crystal; symmetry; theory; remark; DOS within ~0.4 eV of EF [states/eV per atom]
lanthanum palladium silver germanide La₂PdAgGe₂; P6̄m2, hexagonal; r2SCAN meta-GGA; -; 0.569
intermetallic NbPtCu₄; F4̄3m, cubic; DFT (PBEsol); doubtful: the average over energy may be far from the value at the Fermi level itself, and can even change the other way; 0.489